PBEsol on r²SCAN+rVV10 geometries run on a free-standing (101) film of 6 cation layers cut from tetragonal (P42/nmc) Hf0.5Zr0.5O2, indexed on a 3.6 × 3.6 × 5.2 Å cell, Hf and Zr in alternate planes, bare, doped with 1 Sr for Hf and 1 O vacancy per 45 Å² cell, dopants in the second cation layer (remark: the same calculation in r2SCAN+rVV10 missed its lab check; the doped film is only metastable; the doped film is only metastable with the dopants in the middle) finished: segregation energy from the film's middle (negative if favorable) = -2.003 eV per Sr
PBEsol on r²SCAN+rVV10 geometries run on a free-standing (-111) film of 6 cation layers cut from monoclinic (P21/c) ZrO2, bare, doped with 1 Sr for Zr and 1 O vacancy per 44 Å² cell, dopants in the outermost cation layer (remark: the same calculation in r2SCAN+rVV10 missed its lab check) finished: segregation energy from the film's middle (negative if favorable) = -2.308 eV per Sr